Simulation summary

BaLaMn₂S₅ (space group P4/mmm), +1.5% biaxial strain in the (001) plane by DFT-LDA (remark: doubtful) => energy relative to the unstrained cell 5.126 meV/atom